Simulation summary

DFT-HSE06 predicts that a defect pair of Li at the Al position and Hf at the Al position in wurtzite aluminum nitride (charge 0, spin 1/2, about C1 symmetry, nucleus: Hf with 5 N at 1.97 to 2.81 Å, part of the defect, 4.45 Å from the atom with the most spin) has a Voronoi spin population of the atom of 0.001 electrons and an integrated d spin density inside the atomic PAW sphere of 0.001 electrons.
CCSD(T) with measured sublimation enthalpies gives the reaction Ru(chd)(CO)3(g) + 2 O2(g) → Ru(s) + C6H6(g) + 3 CO2(g) + H2O(g) (chd: 1,3-cyclohexadiene) a ΔH_rxn(298 K) of -9.57 eV.
harmonic transition-state theory on r2SCAN+rVV10//rev-vdW-DF2 gives the elementary step HCOOH* → HCO* + OH* over Mo(110) in the presence of 1.8 preadsorbed CH₂CHCHCH₂ species per nm² (1.12 nm² cell) (remark: the same calculation in rev-vdW-DF2 missed its lab check on clean surfaces' barriers; the layer has a lower arrangement that the search missed) a log10 kf(200 °C) in s⁻¹ of 11.3, a log10 kf(300 °C) in s⁻¹ of 11.7, a log10 kf(400 °C) in s⁻¹ of 12.0 and a common logarithm of the rate constant of the back reaction in s⁻¹ per site, at 300 °C and unit coverages of -4.0.
r2SCAN molecular dynamics predicts that a recoiling Ga atom in InGaAs2 (CuAu-ordered zinc blende structure, bonded to 4 As, 144-atom cell at 0 K, kicked along [0.79 -1 -0.08], 30° from pointing at a bonded neighbour, on a line that passes 0.6 Å from the Ga atom 4.1 Å ahead, one trajectory after a recoil of 13.1 eV) has a distance between the recoiling atom and its original site 653.31 fs into the recoil of 4.32 Å and a distance between the recoiling atom and its original site 975.81 fs into the recoil of 4.18 Å.